Formula, Case, Functional, Remark, Enthalpy of mixing from the two-dimensional end members CrCl3 and CrI3 of the same structure type [meV/atom]
Cr2I5Cl, sheet, r²SCAN, doubtful: it includes the strain energy of another functional's geometry, 11.83
ordered CrI0.5Cl2.5, sheet, WC, doubtful: it includes the strain energy of another functional's geometry, 11.64
CrI2Cl, sheet, GGA-PBE, doubtful: the cell and its end members may not have kept one structure, 16.32